DFT results

| crystal | space group | system | theory | result |
|---|---|---|---|---|
| PtSe | R3m, #160 | +3% biaxial strain in the (0001) plane | GGA-PBEsol | volume 19.3 Å³/atom |
| Ga2Al2PSb3 | Pmm2 | on the lattice of Ga2Al2PAs3 | r²SCAN | mean distance to the nearest neighbour 2.371 Å; mean distance from the Sb site to its 4 nearest neighbours 2.493 Å |
| SrAgLiGe2 | I-4m2 | on the lattice of SrAgCuGe2 | r²SCAN | lowest optical phonon at the zone centre (negative if imaginary) 81.96 cm⁻¹ |
| YRhPt | Imma | - | optB88-vdW | volume 18.4 Å³/atom |